Q: What does DFT (r2SCAN) give for cleavage through a sheet of Ga on Cu sites in the (100) plane of Cu [Fm-3m] (3.92 Ga per nm² or 1 per 4 primitive cells of the plane, neutral cell, cut between atomic planes 1.79 Å apart, with Ga on the relaxed surface after cleaving)?
A: The QTAIM atomic charge q(Ga) is 0.17 e, the nearest Ga–Cu separation is 2.529 Å and the height of gallium relative to the outermost substrate atom is 0.10 Å.

Task: estimate the DFT (r2SCAN) result for migration of the Ga interstitial in titanium carbosilicide (Ti3SiC2) [P63/mmc].
Answer: Bader charge on Ga at the saddle point -0.69 e, magnetic moment of Ga at the transition state 0 μB, relaxation volume at the saddle point 12.1 Å^3, d_min(Ga-Si) at the TS 2.35 Å and d_min(Ga-Ti) at the TS 2.63 Å

Task: estimate the DFT (r2SCAN) result for a single interstitial Ga atom in a-Ta3N5 (charge +3, mean over cells) (remark: a learned potential made the glass).
Answer: Bader charge of gallium (Ga) at the saddle point of the diffusion hop 1.61 e, total spin moment at the transition state (TS) of the hop 0.0 μB, distance between Ga and the closest neighboring atom in the activated state of migration 1.85 Å and E_strain(TS) of the amorphous host, migration 4.54 eV

Task: estimate the DFT (r2SCAN) result for the (As(Si)–Ga(Si)) defect complex in 4H-carborundum (4H polytype, charge 0, on the Si site with 4 C at 1.88 to 1.89 Å and the Si site with 4 C at 1.89 to 1.90 Å, atom: Ga with 4 C at 1.99 to 2.01 Å, part of the defect).
Answer: net Bader charge on Ga in the ground state 1.26 e

Q: What does DFT (r2SCAN) give for the point defect In(As) in CuAu-I ordered InGaAs2 (In and Ga in alternate (001) planes (the real alloy is mostly random), charge +2, atom: Ga with 3 As at 2.43 to 2.49 Å and 1 In at 2.57 Å, 2.6 Å from the defect) (remark: the ground state's spin is unsure)?
A: The net Bader charge on Ga in the ground state is 0.44 e and the defect-induced change in the Bader charge on gallium is -0.24 e.

Task: estimate the DFT (r2SCAN) result for cleavage along a (111) plane doped with Ga at Si sites in cobalt disilicide (CoSi2) [Fm-3m] (fluorite-type structure, 2.05 Ga per nm² or 1 per 4 primitive cells of the plane, neutral cell, cut between atomic planes 1.53 Å apart, with Si outermost on both sides, with Ga on the relaxed surface after cleaving).
Answer: QTAIM atomic charge q(Ga) 0.35 e, nearest Ga–Co separation 2.367 Å and height of gallium relative to the outermost substrate atom 0.21 Å

Q: What does r2SCAN+rVV10 give for one gallium atom on an unsupported 1T-PtSe2 monolayer with two selenium vacancies, one on each side, at the closest possible distance (where it lands)?
A: The electrons lost by Ga according to Bader charge analysis is 0.82 e, the Hirshfeld atomic spin moment, Ga is 0.07 μB, the net spin moment is 1 μB and the minimum Ga–Pt separation is 2.36 Å.

Q: What does r2SCAN on r2SCAN+rVV10 geometries give for a Ga atom (in C2H5Ga; bonded to C, and to 3 Ir of the surface) of reacted GaEt3 (split into C2H5Ga (on Ir) and 2 × C2H5 (on Ir)) on clean (111) surface of iridium (coverage 0.98 per nm²) (remark: other products may be lower)?
A: The net Bader charge of the gallium atom in the ground state is 0.87 e, the Bader charge of Ga with the core hole (hole charge included) is 0.84 e and the number of electrons gained by the adsorbate on core-hole formation from Bader analysis, which overestimates the charge transfer is 1.00.

Q: What does r2SCAN on r2SCAN+rVV10 geometries give for a surface Ga atom (bonded to 5 O, and to F of the adsorbate; 1.9 Å below the adsorbate-free surface's top heavy atom; Ga-O 1.88 to 2.12 Å, Ga-adsorbate F 2.06 Å) beside intact adsorbed MoF6 on hydroxyl-terminated beta-Ga2O3 (010) surface carrying 5.8 OH/nm² at terminal sites and 5.8 OH/nm² at bridging sites (coverage 0.73 per nm²) (remark: at best metastable, as a reacted form is lower; a bond of the surface opens)?
A: The net Bader charge of the gallium atom in the ground state is 2.02 e and the Bader charge of Ga with the core hole (hole charge included) is 2.44 e.

Task: estimate the r2SCAN on r2SCAN+rVV10 geometries result for a surface Ga atom (bonded to 3 O, and to N of the adsorbate; 1.1 Å below the adsorbate-free surface's top heavy atom) beside the adsorbed product of the step O-H* + O-Hf(NMe2)3* → (O)2Hf(NMe2)2* + HNMe2 (earlier: Hf(NMe2)4 binds at O-H and loses NMe2 as HNMe2) on amorphous InGaZnO4 surface at a coverage of 6.9 OH per nm² (coverage 0.86 per nm²) (remark: one small patch, and a learned potential made the glass; the surface is metastable, as it has a lower form; the product may have lower forms).
Answer: net Bader charge of the gallium atom in the ground state 1.79 e and Bader charge of Ga with the core hole (hole charge included) 2.13 e

Q: What does DFT (r2SCAN) give for Ga at an Ti site in a-Ti42Si8N50 (mean over sites) (remark: a learned potential made the glass)?
A: The electrons lost by Ga according to Bader charge analysis is 1.41 e, the atoms-in-molecules (AIM) volume of Ga is 10.2 Å^3, the magnetic moment per Ga atom is 0 μB and the nearest-neighbor distance of Ga is 1.91 Å.

Task: estimate the r2SCAN on r2SCAN+rVV10 geometries result for a Ga atom (in CH3Ga; bonded to C, and to 3 O of the surface) of the adsorbed product of the step O-H* + O-GaMe2* → (O)2GaMe* + CH4 (earlier: GaMe3 binds at O-H and loses Me as CH4) on hydroxylated wurtzite ZnO(0001) surface with 5.6 OH per nm² in bridge sites (coverage 0.92 per nm²) (remark: the slab has an unscreened polarization field; the product may have lower forms).
Answer: net Bader charge of the gallium atom in the ground state 1.65 e, Bader charge of Ga with the core hole (hole charge included) 1.98 e and number of electrons gained by the adsorbate on core-hole formation from Bader analysis, which overestimates the charge transfer 0.44

Q: What does DFT (r2SCAN) give for a single interstitial Ga atom in a-Ga2O3 (charge +3, mean over cells) (remark: a learned potential made the glass)?
A: The Bader charge of gallium (Ga) at the saddle point of the diffusion hop is 1.92 e, the total spin moment at the transition state (TS) of the hop is 0.0 μB, the distance between Ga and the closest neighboring atom in the activated state of migration is 1.79 Å and the E_strain(TS) of the amorphous host, migration is 6.88 eV.

Task: estimate the DFT (r2SCAN) result for the point defect Ga(Ta) in tantalum(III) nitride (TaN) [P-6m2].
Answer: QTAIM atomic charge q(Ga) 0.94 e, μ(Ga) 0 μB, nearest Ga–N separation 2.31 Å and nearest Ga–Ta separation 2.88 Å

Q: What does r2SCAN on r2SCAN+rVV10 geometries give for a Ga atom (in C4H10Ga; bonded to 2 C, and to 2 Cl of the surface) of reacted GaEt3 (split into C4H10ClGa (with Cl from the slab, on Cl) and C2H5 (on Ge)) on Si0.5Ge0.5(100)-(2×1) with the dangling bond of every dimer atom saturated by one Cl (coverage 0.82 per nm²) (remark: one random arrangement of the alloy; other products may be lower)?
A: The net Bader charge of the gallium atom in the ground state is 1.30 e, the Bader charge of Ga with the core hole (hole charge included) is 1.55 e and the number of electrons gained by the adsorbate on core-hole formation from Bader analysis, which overestimates the charge transfer is 0.32.

Task: estimate the DFT (r2SCAN) result for the (F(N)–S(N)) defect complex in wurtzite gallium mononitride [P63mc] (charge +1, atom: Ga with 2 N at 1.96 Å, 1 S at 2.38 Å, 1 F at 2.41 Å and 1 Ga at 2.49 Å, 2.4 Å from the defect).
Answer: net Bader charge on Ga in the ground state 1.03 e and defect-induced change in the Bader charge on gallium -0.58 e

Task: estimate the DFT (r2SCAN) result for a vacancy of Ga next to a vacancy of P in zinc-blende GaP [F-43m] (charge -2, atom: Ga with 4 P at 2.31 to 2.39 Å, 3.8 Å from the defect).
Answer: net Bader charge on Ga in the ground state 0.77 e and defect-induced change in the Bader charge on gallium -0.03 e

Q: What does DFT (r2SCAN) give for the (N(As)–Zn(Ga)) defect complex in zinc-blende gallium monoarsenide [F-43m] (charge -1)?
A: The 3-atom average of the Ga net atomic charge (Bader) at 2.5 Å from the defect center is 0.89 e, the 3-atom average of the As net atomic charge (Bader) at 3.2 Å from the defect center is -0.68 e, the 5-atom average of the As net atomic charge (Bader) at 4.0 Å from the defect center is -0.68 e, the 5-atom average of the Ga net atomic charge (Bader) at 4.3 Å from the defect center is 0.65 e and the 3-atom average of the As net atomic charge (Bader) at 4.7 Å from the defect center is -0.68 e.

Q: What does DFT (r2SCAN) give for the (v(Ga)–v(Sb)) defect complex in gallium(III) antimonide-I (charge -2)?
A: The 3-atom average of the Ga net atomic charge (Bader) at 5.3 Å from the defect center is 0.29 e.